ZrNi<sub>2</sub>Si<sub>2</sub> (I4/mmm, tetragonal), Al replacing Ni, 1-in-10 replacement by mBEEF (remark: doubtful: it includes the strain energy of another functional's geometry) => substitution energy 0.86 eV
LiNbO3-type ZnSnO<sub>3</sub> (R3c, rhombohedral), Zr replacing Sn, 1-in-8 replacement by HSE (remark: doubtful: it includes the strain energy of another functional's geometry) => substitution energy -5.51 eV
C15 ScAl<sub>2</sub> (Fd-3m, cubic), Si replacing Al, 1-in-16 replacement by GGA-PBEsol => substitution energy -0.24 eV
NaCN<sub>4</sub>H<sub>3</sub>O (Pmma, orthorhombic), P replacing C, 1-in-4 replacement by r2SCAN+rVV10 (remark: doubtful: it includes the strain energy of another functional's geometry) => substitution energy 1.90 eV
Zr2Sn3S10 (P-3m1), In substituting for Sn (site 2 of 2), 1 in 9 by rVV10 => substitution energy 0.74 eV
InGa<sub>5</sub>Al<sub>2</sub>N<sub>8</sub> (C222, orthorhombic), O replacing N (next to 1 Al, 2 Ga and 1 In), 1-in-16 replacement by r2SCAN+rVV10 => substitution energy -0.94 eV
Sr2SnO4 (P42/ncm), Au substituting for Sn, 1 in 4 by r2SCAN+rVV10 => substitution energy 6.47 eV
Ag<sub>7</sub>Al<sub>3</sub> (P-1, triclinic), Pb replacing Al (next to 12 Ag), 1-in-9 replacement by DFT-LDA (remark: doubtful: it includes the strain energy of another functional's geometry) => substitution energy 1.19 eV
KNaNb<sub>2</sub>O<sub>6</sub> (Pm, monoclinic), N replacing O (site 1 of 6), 1-in-24 replacement by GGA-PBEsol => substitution energy 5.18 eV
NbRhNi4 (F-43m), Ta substituting for Nb, 1 in 4 by mBEEF (remark: doubtful: it includes the strain energy of another functional's geometry) => substitution energy -0.13 eV
MgAl<sub>2</sub>O<sub>4</sub> (I4<sub>1</sub>/amd, tetragonal), As replacing O, 1-in-16 replacement by r²SCAN => substitution energy 10.24 eV
MgHf<sub>4</sub>InC<sub>2</sub> (P-6m2, hexagonal), Hg replacing In, 1-in-4 replacement by HSE => substitution energy 0.45 eV
ordered WS<sub>0.5</sub>Se<sub>1.5</sub> (P3m1, trigonal), Sb replacing W (site 4 of 4), 1-in-12 replacement by r²SCAN (remark: doubtful: it includes the strain energy of another functional's geometry) => substitution energy 4.84 eV
Ga8As3Sb5 (Amm2), Te substituting for Sb (site 3 of 4), 1 in 10 by r²SCAN (remark: doubtful) => substitution energy 0.30 eV
Zn<sub>6</sub>S<sub>2</sub>Se<sub>3</sub>Te (Cm, monoclinic), Br replacing Se (site 2 of 3), 1-in-9 replacement by PET-OMat-S (machine-learned potential) => substitution energy 0.60 eV
Hf3TaS7Se (P3m1), Br substituting for S (site 4 of 7), 1 in 28 by r²SCAN (remark: doubtful: it includes the strain energy of another functional's geometry) => substitution energy -0.51 eV
4Ha-NbSe<sub>2</sub>, Sn replacing Nb (site 1 of 3), 1-in-16 replacement by PET-MAD-S 1.6 (machine-learned potential) (remark: doubtful: it includes the strain energy of another functional's geometry) => substitution energy 3.19 eV
D022 TiAl<sub>3</sub> (I4/mmm, tetragonal), Au replacing Ti, 1-in-9 replacement by HSE => substitution energy 1.67 eV
TiCoSi (P31m, trigonal), Re replacing Si (next to 6 Co and 3 Ti), 1-in-9 replacement by r²SCAN => substitution energy 2.94 eV
Cd<sub>3</sub>Hg<sub>4</sub>STe<sub>6</sub> (P1, triclinic), In replacing Hg (site 2 of 4), 1-in-8 replacement by r²SCAN => substitution energy -0.03 eV
SrAgTeF (P4/nmm, tetragonal), P replacing Te, 1-in-8 replacement by r²SCAN => substitution energy 1.54 eV
I (C2), Se substituting for I (site 3 of 4), 1 in 24 by r2SCAN+D3(BJ) => substitution energy 0.98 eV
SnGe<sub>9</sub>Si<sub>2</sub> (P-4m2, tetragonal), Sb replacing Sn, 1-in-4 replacement by DFT-LDA (remark: doubtful: it includes the strain energy of another functional's geometry) => substitution energy 0.48 eV
RuIrCuAl (P4mm, tetragonal), Ag replacing Cu, 1-in-8 replacement by r2SCAN-L (remark: doubtful: it includes the strain energy of another functional's geometry) => substitution energy 1.17 eV